Simulation summary

Formula & System & Method & Remark & Quadrupole coupling C_Q of ¹⁷O [MHz] & Field-gradient asymmetry η \\
\hline
amorphous In-Ga-O with In:Ga = 3:1 & O atom (bonded to 2 In and 1 Ga; 2.06 Å from the defect) at an O vacancy (charge +2; the missing O was bonded to 2 In and 2 Ga; nearest metals Ga at 2.3 Å, In at 2.3 Å, Ga at 2.4 Å, In at 2.6 Å and Ga at 3.4 Å) & DFT-r2SCAN & such values missed their lab check; a learned potential made the glass; includes a lasting rearrangement of the glass & 6.42 & 0.58 \\